Compound  Space group  System  Theory  Result  experiment
KF  P6₃/mmc, no. 194  (112̄4) face  r2SCAN  valence band maximum below the vacuum level 6.21 eV  KF (Fm-3m): ionisation energy 10.44 eV (photoelectric threshold)
CuAlTe2  I-42d  -  r2SCAN+rVV10  bulk modulus 59 GPa  -
Th3P4-type La₃S₄  -  -  r2SCAN  formation energy per atom -2.47 eV atom⁻¹  formation enthalpy -401 kcal/mol (298 K)
ErHgSn  P6₃/mmc, no. 194  -  r2SCAN  elastic shear modulus 33 GPa; Young's modulus 86 GPa  -
Rb₂LiHgF₆  Fm3̄m, no. 225  -  r2SCAN  highest magnetic moment on any atom 0.29 μB; saturation magnetic polarisation Js 0.08 T; magnitude of the spin polarization at the Fermi level 100 %; E(lowest non-FM order) − E(FM) 17 meV per magnetic atom  -
V3ON  R-3  -  r2SCAN  formation energy per atom -1.36 eV atom⁻¹  -
SrO₂  Pa3̄, no. 205  gap: G0W0  G0W0 from r2SCAN  calculated smallest direct gap from G₀W₀, neglecting the electron–hole interaction 6.51 eV  -
CaZr₂N₃  P3̄m1, no. 164  -  r2SCAN  formation energy per atom -1.84 eV atom⁻¹  -